| crystal | system | theory | remark | barrier to permeation (highest point of the easiest path through the glass, relative to the free gas) [eV] | barrier to diffusion (highest point of the easiest path through the glass, relative to the lowest site) [eV] | zero-point correction to the barrier to permeation [eV] |
|---|---|---|---|---|---|---|
| low-density amorphous SiO₂ network | one N2 molecule, at one cell's bottleneck, in a ring of 8 Si and 8 O atoms, centred 2.37 Å from the nearest atom of the undisturbed glass, closest contact N to O 2.64 Å | r2SCAN+rVV10 | not checked against measurements; the glass is a bond-switching model | 0.48 | 0.73 | 0.05 |
| Si₂₇C₁₈O₄₅H₅₄ model of organosilicate glass (SiCOH) with a methyl-to-silicon ratio of 2:3 | one Ar atom, at one cell's bottleneck, centred 1.54 Å from the nearest atom of the undisturbed glass, closest contact Ar to H 2.60 Å | r2SCAN+rVV10 | not checked against measurements; the glass is a bond-switching model | 0.29 | 0.55 | 0.01 |